Crystal	Space group	System	Functional	Remark	Result
a single Al adatom at a B step (with a triangular microfacet) of Ir(111)	-	-	transition-state theory on r2SCAN+rVV10	this method missed its lab check on barriers; the program warned about an electronic state	rate constant k(25 °C) per path for terrace hops 5.4e+07 s⁻¹; rate constant k(100 °C) per path for terrace hops 5.3e+08 s⁻¹; rate constant k(250 °C) per path for terrace hops 7.2e+09 s⁻¹; rate constant k(400 °C) per path for terrace hops 3.1e+10 s⁻¹
CH3CH(CH3)N adsorbed on Al/Cu-terminated η2-CuAl(001) (axes b < c < a)	-	-	optB88-vdW//rev-vdW-DF2	the same calculation in rev-vdW-DF2 missed its lab check	formation energy relative to CH4(g), NH3(g) and H2(g) 1.42 eV
WS2, 6 layers, stacked AbA BcB AbA CaC AbA BcB	-	sites labeled bottom to top, uppercase for anions and lowercase for cations	rev-vdW-DF2	not checked against measurements	VBM energy with the top-side vacuum level set to zero -5.401 eV; CB edge position vs. top vacuum level -4.354 eV
cubic Y2O3	Ia-3	Mn on Y's site, on the Y site with 6 O neighbours at a mean 2.28 Å, net spin 4 μB at charge +2 and 3 μB at charge +1	HISS	the same atoms are lower as another defect; the host also self-traps holes; such values missed their lab check	E_abs for hole photoemission to the valence band from q = +2 (vertical) 1.99 eV